Relaxed structures from a DFT study of Ga on As's site at the As core of the Lomer edge dislocation in GaAs (F-43m)

They can include metastable forms and reference structures, such as a clean host or a free molecule. Learned potentials proposed many of the starting structures, and made any amorphous part.

The defect in the dipole's cell (As279Ga281, charge -1), relaxed in r2SCAN:
560
Lattice="19.9079 -20.1493 -2.0116 19.9108 20.1493 1.9971 0 0 16.0337" pbc="T T T"
Ga 19.946 -18 -0.009
As 22.045 -16.561 -0.012
As 18.078 -16.496 -0.009
Ga 24.441 -12.284 -0.012
Ga 20.452 -12.244 -0.011
Ga 16.552 -12.14 -0.009
Ga 12.633 -11.977 -0.006
As 26.517 -10.888 -0.011
As 22.464 -10.808 -0.012
As 10.616 -10.668 -0.004
As 14.641 -10.673 -0.008
As 18.538 -10.75 -0.009
Ga 8.623 -6.67 -0.002
Ga 12.602 -6.671 -0.007
Ga 16.508 -6.561 -0.008
Ga 20.383 -6.473 -0.01
Ga 24.4 -6.462 -0.011
Ga 28.495 -6.38 -0.02
Ga 32.571 -6.373 -0.016
As 10.614 -5.362 -0.004
As 6.716 -5.222 -0.002
As 14.51 -5.222 -0.006
As 18.365 -5.035 -0.008
As 22.329 -5.025 -0.008
As 26.37 -4.974 -0.005
As 34.7 -5.01 -0.013
As 30.512 -4.869 0.013
Ga 9.394 -1.239 -0.005
Ga 11.829 -1.24 -0.003
Ga 5.543 -0.82 -0.003
Ga 15.68 -0.822 -0.005
Ga 1.526 -0.737 0.001
Ga 19.698 -0.74 -0.007
Ga 23.738 -0.695 -0.006
Ga 37.29 -0.69 0.006
Ga 27.832 -0.623 0.007
Ga 33.219 -0.672 0.067
As 19.545 -19.399 1.993
Ga 18.3 -15.088 1.994
Ga 22.263 -15.14 1.993
As 20.337 -13.664 1.993
As 24.351 -13.738 1.992
As 16.477 -13.514 1.995
Ga 18.543 -9.357 1.995
Ga 22.472 -9.362 1.993
Ga 26.517 -9.392 1.993
Ga 10.614 -9.326 2
Ga 14.634 -9.329 1.996
As 8.602 -8.012 2.002
As 12.627 -8.012 1.998
As 16.586 -7.929 1.996
As 20.482 -7.897 1.995
As 24.477 -7.926 1.993
As 28.516 -7.878 1.994
Ga 10.612 -4.03 2
Ga 6.836 -3.86 2.002
Ga 14.389 -3.861 1.998
Ga 18.165 -3.623 1.996
Ga 22.133 -3.591 1.995
Ga 26.229 -3.498 1.994
Ga 34.723 -3.509 1.987
Ga 30.655 -3.282 1.991
As 8.787 -2.515 1.998
As 12.439 -2.515 2.003
As 5.114 -2.212 2.001
As 16.114 -2.212 1.999
As 20.049 -2.144 1.997
As 24.051 -2.115 1.996
As 36.969 -2.129 1.99
As 28.215 -2.035 1.992
Ga 32.812 -2.043 1.996
Ga 8.184 1.908 2
Ga 13.044 1.907 2.001
Ga 4.053 2.101 2.001
Ga 17.178 2.097 1.999
Ga 21.195 2.147 1.998
Ga 25.135 2.206 1.997
Ga 35.936 2.205 1.988
Ga 28.802 2.685 1.992
Ga 32.258 2.663 1.987
As 10.616 3.1 2.001
As 6.242 3.465 1.999
As 14.99 3.46 2.002
As 19.098 3.582 2.001
As 23.072 3.64 1.999
As 26.775 3.937 1.995
As 34.281 3.931 1.991
As 30.536 4.282 1.993
Ga 8.606 7.716 2
Ga 12.632 7.715 2
Ga 16.703 7.861 2.001
Ga 20.695 7.896 2
Ga 24.59 8.01 1.997
Ga 28.508 8.176 1.994
As 10.618 9.237 2.001
As 14.627 9.257 2.002
As 18.684 9.329 2.001
As 22.603 9.396 1.999
As 26.499 9.477 1.997
Ga 24.627 13.59 1.997
Ga 16.747 13.662 1.987
Ga 20.75 13.678 1.999
As 18.804 15.121 2.003
As 22.771 15.113 1.998
Ga 33.22 -0.665 3.918
Ga 19.945 -18.002 3.994
As 22.043 -16.562 3.997
As 18.083 -16.491 4.004
Ga 24.441 -12.284 3.996
Ga 20.452 -12.244 3.998
Ga 16.552 -12.139 3.999
Ga 12.634 -11.974 4.002
As 26.517 -10.888 3.996
As 22.464 -10.808 3.997
As 10.615 -10.667 4.004
As 14.642 -10.672 4.001
As 18.538 -10.75 3.999
Ga 8.623 -6.67 4.006
Ga 12.602 -6.67 4.001
Ga 16.509 -6.56 4
Ga 20.383 -6.473 3.999
Ga 24.4 -6.461 3.998
Ga 28.496 -6.381 4.01
Ga 32.576 -6.373 4.007
As 10.614 -5.362 4.004
As 6.716 -5.222 4.006
As 14.51 -5.222 4.003
As 18.366 -5.035 4
As 22.33 -5.025 3.998
As 26.371 -4.974 3.993
As 34.703 -5.01 3.991
As 30.513 -4.872 3.97
Ga 9.395 -1.239 4.004
Ga 11.83 -1.24 4.007
Ga 5.544 -0.82 4.005
Ga 15.68 -0.821 4.004
Ga 1.527 -0.736 4.004
Ga 19.698 -0.74 4.002
Ga 23.739 -0.694 3.998
Ga 37.29 -0.694 3.975
Ga 27.834 -0.626 3.979
As 7.745 0.526 4.003
As 13.483 0.524 4.006
As 3.672 0.698 4.005
As 17.557 0.694 4.004
As 21.59 0.748 4.002
As 25.629 0.824 4.001
As 35.425 0.851 4.005
As 29.296 1.352 3.998
As 31.782 1.353 4.016
Ga 10.618 4.631 4.005
Ga 6.408 4.909 4.003
Ga 14.826 4.906 4.005
Ga 18.881 5.006 4.005
Ga 22.85 5.053 4.003
Ga 26.681 5.307 3.999
Ga 34.374 5.302 3.991
Ga 30.528 5.579 3.996
As 8.585 6.209 4.004
As 12.65 6.207 4.005
As 16.792 6.405 4.006
As 20.813 6.473 4.005
As 24.665 6.634 4.002
As 28.518 6.843 3.998
As 32.538 6.843 3.996
Ga 10.623 10.751 4.004
Ga 14.632 10.757 4.005
Ga 18.672 10.778 4.005
Ga 22.596 10.792 4.003
Ga 26.504 10.822 4.001
As 16.672 12.213 4.007
As 20.657 12.249 4.003
As 24.552 12.22 4.001
As 12.629 12.27 4.006
Ga 22.97 16.529 4.001
Ga 18.988 16.571 4.003
As 21.089 18.005 4
As 19.537 -19.401 6
Ga 18.299 -15.087 6.007
Ga 22.26 -15.141 6.001
As 20.336 -13.663 6.004
As 24.35 -13.74 6
As 16.479 -13.51 6.006
Ga 18.542 -9.356 6.003
Ga 22.47 -9.362 6.001
Ga 26.509 -9.402 6.005
Ga 10.614 -9.325 6.008
Ga 14.635 -9.327 6.004
As 8.602 -8.011 6.01
As 12.627 -8.011 6.006
As 16.587 -7.928 6.005
As 20.482 -7.897 6.003
As 24.476 -7.927 6.001
As 28.51 -7.893 6.005
Ga 10.61 -4.03 6.008
Ga 6.832 -3.86 6.011
Ga 14.391 -3.861 6.007
Ga 18.171 -3.623 6.004
Ga 22.147 -3.592 6.002
Ga 26.249 -3.516 5.995
Ga 34.79 -3.534 5.979
Ga 30.574 -3.39 5.982
As 8.785 -2.515 6.006
As 12.439 -2.516 6.012
As 5.106 -2.213 6.008
As 16.117 -2.213 6.007
As 20.058 -2.146 6.005
As 24.073 -2.115 6.001
As 36.965 -2.117 5.987
As 28.246 -2.025 5.992
As 32.818 -2.005 6.006
Ga 8.183 1.908 6.008
Ga 13.044 1.907 6.01
Ga 4.051 2.1 6.009
Ga 17.178 2.097 6.008
Ga 21.195 2.146 6.006
Ga 25.135 2.206 6.003
Ga 35.941 2.216 5.985
Ga 28.798 2.684 5.996
Ga 32.258 2.701 5.991
As 10.616 3.1 6.009
As 6.241 3.465 6.007
As 14.99 3.46 6.01
As 19.099 3.581 6.009
As 23.072 3.639 6.008
As 26.773 3.938 6.005
As 34.289 3.943 6.003
As 30.521 4.296 6.01
Ga 8.606 7.716 6.009
Ga 12.632 7.716 6.01
Ga 16.703 7.861 6.01
Ga 20.696 7.896 6.009
Ga 24.59 8.01 6.006
Ga 28.508 8.176 6.002
As 10.618 9.237 6.008
As 14.627 9.258 6.009
As 18.684 9.329 6.01
As 22.603 9.397 6.007
As 26.5 9.477 6.005
Ga 24.627 13.591 6.005
Ga 16.744 13.66 6.03
Ga 20.751 13.678 6.007
As 18.803 15.119 6.003
As 22.771 15.114 6.004
Ga 19.937 -18.006 8.007
As 22.036 -16.565 8.004
As 18.067 -16.505 8.007
Ga 24.438 -12.288 8.006
Ga 20.453 -12.241 8.006
Ga 16.552 -12.134 8.008
Ga 12.634 -11.969 8.01
As 26.514 -10.894 8.007
As 22.465 -10.807 8.005
As 10.614 -10.664 8.013
As 14.642 -10.668 8.009
As 18.54 -10.747 8.008
Ga 8.623 -6.67 8.015
Ga 12.602 -6.67 8.01
Ga 16.509 -6.56 8.009
Ga 20.384 -6.473 8.007
Ga 24.398 -6.465 8.005
Ga 28.483 -6.388 8.004
Ga 32.58 -6.392 8.005
As 10.613 -5.362 8.013
As 6.715 -5.221 8.015
As 14.51 -5.222 8.011
As 18.367 -5.034 8.009
As 22.332 -5.025 8.007
As 26.372 -4.974 8.003
As 34.683 -4.982 8
As 30.528 -4.869 8.002
Ga 9.393 -1.239 8.012
Ga 11.829 -1.24 8.014
Ga 5.538 -0.822 8.013
Ga 15.682 -0.822 8.012
Ga 1.519 -0.741 8.012
Ga 19.702 -0.741 8.009
Ga 23.746 -0.699 8.006
Ga 37.294 -0.705 7.993
Ga 27.844 -0.629 7.995
Ga 33.214 -0.643 8.006
As 7.741 0.524 8.011
As 13.484 0.523 8.014
As 3.664 0.695 8.012
As 17.56 0.693 8.012
As 21.596 0.746 8.01
As 25.637 0.82 8.007
As 35.417 0.829 7.996
As 29.292 1.35 8.004
As 31.779 1.353 8
Ga 10.617 4.629 8.013
Ga 6.406 4.908 8.012
Ga 14.827 4.904 8.014
Ga 18.882 5.004 8.013
Ga 22.851 5.052 8.012
Ga 26.681 5.308 8.008
Ga 34.375 5.31 8.003
Ga 30.523 5.589 8.01
As 8.584 6.207 8.012
As 12.65 6.205 8.013
As 16.793 6.403 8.014
As 20.813 6.472 8.013
As 24.665 6.634 8.01
As 32.537 6.847 8.006
As 28.512 6.85 8.011
Ga 10.619 10.74 8.017
Ga 14.635 10.746 8.018
Ga 18.682 10.766 8.022
Ga 22.598 10.792 8.011
Ga 26.503 10.824 8.008
As 16.68 12.192 8.026
As 20.658 12.248 8.011
As 24.552 12.221 8.009
As 12.628 12.258 8.013
Ga 22.961 16.528 8.008
Ga 18.981 16.556 8.003
As 21.075 18.004 8.005
As 19.536 -19.401 10.015
Ga 18.299 -15.086 10.006
Ga 22.258 -15.143 10.009
As 20.335 -13.664 10.007
As 24.347 -13.743 10.008
As 16.478 -13.51 10.01
Ga 18.543 -9.356 10.012
Ga 22.47 -9.362 10.01
Ga 26.51 -9.4 10.009
Ga 10.613 -9.325 10.018
Ga 14.635 -9.327 10.014
As 8.601 -8.011 10.02
As 12.626 -8.011 10.015
As 16.587 -7.928 10.014
As 20.482 -7.896 10.012
As 24.477 -7.927 10.01
As 28.515 -7.887 10.01
Ga 10.61 -4.03 10.017
Ga 6.831 -3.86 10.02
Ga 14.391 -3.86 10.015
Ga 18.172 -3.623 10.013
Ga 22.148 -3.594 10.012
Ga 26.245 -3.522 10.01
Ga 34.808 -3.534 10.009
Ga 30.541 -3.381 10.01
As 8.784 -2.515 10.015
As 12.439 -2.516 10.02
As 5.105 -2.214 10.018
As 16.118 -2.213 10.016
As 20.06 -2.146 10.014
As 24.074 -2.116 10.012
As 36.969 -2.116 10.007
As 28.24 -2.023 10.01
As 32.816 -2.026 10.01
Ga 8.179 1.906 10.016
Ga 13.044 1.906 10.017
Ga 4.045 2.097 10.017
Ga 17.18 2.095 10.016
Ga 21.199 2.144 10.015
Ga 25.14 2.201 10.013
Ga 35.915 2.198 10.007
Ga 28.799 2.681 10.01
Ga 32.261 2.682 10.008
As 10.614 3.098 10.016
As 6.237 3.462 10.015
As 14.992 3.458 10.018
As 19.101 3.579 10.017
As 23.076 3.636 10.015
As 26.775 3.936 10.012
As 34.283 3.94 10.007
As 30.528 4.285 10.009
Ga 8.604 7.711 10.018
Ga 12.632 7.709 10.019
Ga 16.704 7.856 10.019
Ga 20.699 7.891 10.02
Ga 24.589 8.011 10.014
Ga 28.503 8.185 10.011
As 10.617 9.229 10.018
As 14.627 9.25 10.02
As 18.687 9.321 10.023
As 22.603 9.397 10.016
As 26.495 9.483 10.014
Ga 24.626 13.59 10.014
Ga 16.746 13.673 10.017
Ga 20.752 13.675 10.015
As 18.805 15.122 10.012
As 22.768 15.114 10.013
Ga 19.943 -18.002 12.021
As 22.042 -16.563 12.013
As 18.082 -16.49 12.009
Ga 24.438 -12.288 12.011
Ga 20.45 -12.245 12.013
Ga 16.551 -12.14 12.017
Ga 12.633 -11.975 12.02
As 26.514 -10.893 12.012
As 22.463 -10.809 12.013
As 10.615 -10.667 12.021
As 14.641 -10.672 12.017
As 18.538 -10.75 12.016
Ga 8.623 -6.669 12.024
Ga 12.602 -6.67 12.019
Ga 16.509 -6.56 12.018
Ga 20.384 -6.473 12.016
Ga 24.397 -6.466 12.016
Ga 28.481 -6.39 12.015
Ga 32.579 -6.393 12.015
As 10.613 -5.362 12.022
As 6.715 -5.221 12.023
As 14.51 -5.222 12.02
As 18.367 -5.034 12.018
As 22.332 -5.025 12.017
As 26.372 -4.975 12.017
As 34.683 -4.984 12.017
As 30.526 -4.871 12.016
Ga 9.393 -1.239 12.02
Ga 11.829 -1.24 12.022
Ga 5.538 -0.822 12.023
Ga 15.682 -0.822 12.02
Ga 1.518 -0.742 12.026
Ga 19.702 -0.742 12.019
Ga 23.746 -0.699 12.019
Ga 37.294 -0.704 12.021
Ga 27.843 -0.629 12.025
Ga 33.213 -0.642 12.015
As 7.74 0.524 12.02
As 13.484 0.523 12.023
As 3.664 0.695 12.022
As 17.56 0.693 12.021
As 21.596 0.746 12.019
As 25.636 0.82 12.019
As 35.416 0.83 12.019
As 29.292 1.35 12.015
As 31.779 1.354 12.017
Ga 10.616 4.626 12.021
Ga 6.404 4.906 12.02
Ga 14.827 4.902 12.022
Ga 18.883 5.002 12.021
Ga 22.854 5.049 12.019
Ga 26.681 5.309 12.015
Ga 34.374 5.31 12.012
Ga 30.523 5.59 12.007
As 8.582 6.203 12.02
As 12.65 6.2 12.022
As 16.793 6.4 12.023
As 20.816 6.467 12.021
As 24.665 6.634 12.017
As 32.537 6.847 12.009
As 28.512 6.851 12.011
Ga 10.62 10.737 12.022
Ga 14.636 10.745 12.022
Ga 18.676 10.775 12.022
Ga 22.596 10.791 12.02
Ga 26.502 10.824 12.02
As 16.67 12.211 12.022
As 20.657 12.249 12.02
As 24.551 12.222 12.019
As 12.629 12.259 12.022
Ga 22.96 16.527 12.018
Ga 18.984 16.553 12.019
As 21.073 18.004 12.016
As 19.545 -19.399 14.022
Ga 18.3 -15.088 14.02
Ga 22.262 -15.14 14.018
As 20.336 -13.664 14.018
As 24.351 -13.739 14.017
As 16.477 -13.514 14.021
Ga 18.542 -9.357 14.02
Ga 22.47 -9.363 14.018
Ga 26.51 -9.401 14.014
Ga 10.614 -9.326 14.025
Ga 14.634 -9.329 14.021
As 8.602 -8.012 14.027
As 12.626 -8.012 14.023
As 16.586 -7.929 14.022
As 20.481 -7.897 14.02
As 24.475 -7.928 14.019
As 28.511 -7.891 14.017
Ga 10.61 -4.03 14.026
Ga 6.831 -3.86 14.028
Ga 14.39 -3.86 14.023
Ga 18.171 -3.623 14.022
Ga 22.147 -3.593 14.022
Ga 26.249 -3.517 14.026
Ga 34.785 -3.53 14.031
Ga 30.571 -3.389 14.033
As 8.784 -2.515 14.023
As 12.439 -2.516 14.028
As 5.105 -2.213 14.027
As 16.117 -2.213 14.025
As 20.058 -2.146 14.023
As 24.073 -2.116 14.023
As 36.962 -2.116 14.028
As 28.245 -2.025 14.028
As 32.812 -2.006 14.012
Ga 8.181 1.907 14.024
Ga 13.044 1.906 14.026
Ga 4.05 2.099 14.026
Ga 17.179 2.096 14.024
Ga 21.196 2.145 14.023
Ga 25.135 2.205 14.024
Ga 35.942 2.216 14.03
Ga 28.797 2.686 14.022
Ga 32.255 2.703 14.027
As 10.615 3.098 14.026
As 6.24 3.463 14.024
As 14.991 3.458 14.027
As 19.099 3.58 14.026
As 23.073 3.638 14.024
As 26.772 3.938 14.018
As 34.288 3.942 14.012
As 30.52 4.298 14.008
Ga 8.604 7.711 14.024
Ga 12.631 7.709 14.025
Ga 16.704 7.857 14.025
Ga 20.699 7.892 14.022
Ga 24.591 8.01 14.022
Ga 28.508 8.176 14.02
As 10.617 9.23 14.025
As 14.627 9.251 14.025
As 18.687 9.322 14.022
As 22.604 9.396 14.023
As 26.5 9.477 14.022
Ga 24.626 13.591 14.024
Ga 16.747 13.672 14.027
Ga 20.751 13.675 14.026
As 18.804 15.122 14.026
As 22.768 15.114 14.023
As 7.744 0.526 16.028
As 13.483 0.524 16.031
As 3.671 0.697 16.03
As 17.557 0.694 16.029
As 21.59 0.748 16.027
As 25.628 0.823 16.026
As 35.422 0.851 16.008
As 31.779 1.349 15.997
As 29.294 1.354 16.02
Ga 10.617 4.629 16.029
Ga 6.407 4.908 16.028
Ga 14.827 4.904 16.03
Ga 18.881 5.005 16.03
Ga 22.851 5.052 16.028
Ga 26.681 5.307 16.025
Ga 34.374 5.302 16.023
Ga 30.527 5.578 16.023
As 8.584 6.207 16.029
As 12.65 6.205 16.031
As 16.792 6.403 16.031
As 20.813 6.473 16.029
As 24.665 6.634 16.026
As 28.517 6.844 16.024
As 32.537 6.842 16.02
Ga 10.621 10.741 16.027
Ga 14.634 10.747 16.028
Ga 18.679 10.768 16.024
Ga 22.597 10.791 16.028
Ga 26.504 10.822 16.026
As 16.678 12.196 16.021
As 20.658 12.248 16.029
As 24.553 12.22 16.027
As 12.628 12.26 16.032
Ga 22.959 16.528 16.028
Ga 18.978 16.556 16.035
As 21.073 18.004 16.028
